Calculated properties

La substituting for Ca in Ca2Mg3Ir (space group P63/mmc) (1 in 12) was studied in SG4, where its density of states within about 0.4 eV of the Fermi energy equals 0.606 states/eV per atom. A neutral As vacancy (V_As) (site 2 of 2) in Ga₂Sr₃As₄ (space group C2/c, #15) (36-atom supercell) was studied in HSE, where its total spin moment per cell equals 1 Bohr magnetons and its max. atomic spin moment ms equals 0.127 Bohr magnetons. Within PET-OMat-S+D3(BJ) (machine-learned potential), MoReS4 (space group Pm) is found to have a volume per atom of 17.5 Å^3/atom. A substitutional Hf impurity at the W site (Hf_W) (site 2 of 2) in Mo₃W₄C₇ (space group P6̄m2, #187) (25% Hf substitution) was studied in HSE, where its density of states within about 0.4 eV of the Fermi energy equals 0.236 states/eV per atom. Within EAM (force field), AlCu₂Ag (space group Pmmn, #59) is found to have a bulk modulus K of 109 GPa. A substitutional Ni impurity at the Co site (Ni_Co) (site 2 of 3) in Co₇Rh (space group P6̄m2, #187) (1 in every 21 substituted) was studied in HSE, where its density of states within about 0.4 eV of the Fermi energy equals 0.278 states/eV per atom, its electron spin polarization in an energy window around EF equals -31.15 %, its total spin moment per cell equals 42.55 Bohr magnetons and its max. atomic spin moment ms equals 2.134 Bohr magnetons. stannite-type InZn₂CuS₄(100) surface (10.8 Å thick film) was studied in HLE16, where its E_vac − E_CBM equals 4.20 eV. Within GGA-PBEsol, a slab cut parallel to the (100) plane of Ni₄Pt₂Co₃ (film thickness ~11 Å, plane indexed on the ordered lattice, Fe replacing the outermost Ni atoms) is found to have a workfunction of 4.67 eV. Al₃NiAu₂Zr₂Hf (space group Amm2, #38) was studied in r²SCAN, where its volume per atom equals 17.5 Å^3/atom. Within r²SCAN, a neutral Au vacancy (V_Au) (next to 1 Ag, 5 Au, 3 In and 1 Sb) in In₂AgAu₆Sb (space group Cm, #8) (30-atom supercell) is found to have a mean outward relaxation of the nearest neighbours around the defect of -0.166 Å and a maximum displacement of a host atom from its unrelaxed position of 0.508 Å. AlPt₂Ti (space group P4/mmm, #123) was studied in GGA-PBEsol, where its stiffness matrix element C13 equals 187.8 GPa, its stiffness matrix element C33 equals 282.7 GPa, its stiffness matrix element C44 equals 117.1 GPa, its isotropic Poisson ratio (VRH) equals 0.338, its longitudinal wave velocity of the polycrystalline aggregate equals 4.856 km/s and its transverse elastic wave velocity in the polycrystal equals 2.401 km/s. MoNi2Si3 (space group Pmc21) was studied in GGA-PBEsol, where its calculated bandgap energy equals 0.00 eV. Cd substituting for Se in β-InSe (space group P63/mmc) (1 in 16) was studied in HSE06+D3(BJ), where its calculated HOMO-LUMO energy gap ΔEHL equals 0.000 eV. GaCu₂Mn(110) surface (space group Fm3̄m, #225) (4.1 Å thick film) was studied in HSE, where its density of states within about 0.2 eV of the Fermi energy equals 0.307 states/eV per atom, its electron spin polarization in an energy window around EF equals -4.54 % and its max. atomic spin moment ms equals 4.422 Bohr magnetons. A substitutional Se impurity at the Cl site (Se_Cl) in LuLiRb₂Cl₆ (space group Fm3̄m, #225) (16.7% Se substitution) was studied in r²SCAN (remark: doubtful), where its max. atomic spin moment ms equals 0.608 Bohr magnetons. Within mTASK, a neutral Si vacancy (V_Si) in Ge₅Si₂ (space group Imma, #74) (28-atom supercell) is found to have a calculated HOMO-LUMO energy gap ΔEHL of 0.000 eV. Within GGA-PBEsol, ZnPtBa(112̄0) surface (space group P6̄m2, #187) (13.2 Å thick film) is found to have a specific surface energy of 0.79 J/m2. A neutral Hf vacancy in HfTi2C (space group Cmmm) (36-atom cell) was studied in r²SCAN, where its mean outward relaxation of the nearest neighbours around the defect equals 0.022 Å and its maximum displacement of a host atom from its unrelaxed position equals 0.047 Å. Within HSE, Al₂NiSr(112̄0) surface (space group R3m, #160) (10.5 Å thick film) is found to have a calculated bandgap energy of 0.00 eV. A substitutional P impurity at the O site (P_O) in fluorite AmO₂ (1 in every 16 substituted) was studied in LDA, where its total spin moment per cell equals 39 Bohr magnetons and its max. atomic spin moment ms equals 5.005 Bohr magnetons. Within WC, a substitutional Bi impurity at the Sn site (Bi_Sn) in SnTe₃ (space group P4/mmm, #123) (1 in every 8 substituted) (remark: doubtful: it includes the strain energy of another functional's geometry) is found to have an energy of substitution of 0.36 eV. Within WC, a neutral Ba vacancy (V_Ba) (site 2 of 2) in Ba₂Se₃S (space group P1, #1) (36-atom host supercell, chemical potentials taken from the elemental phases) (remark: doubtful: it includes the strain energy of another functional's geometry) is found to have an energy of formation of 6.25 eV. CuSc₅Se₂S₆ (space group R3m, #160) was studied in PET-MAD-S 1.6 (machine-learned potential), where its bulk modulus K equals 71 GPa. A substitutional S impurity at the P site (S_P) in Ga₄NP₂As (space group P4̄m2, #115) (1 in every 8 substituted) was studied in PET-OMat-S+D3(BJ) (machine-learned potential), where its energy of substitution equals -0.48 eV.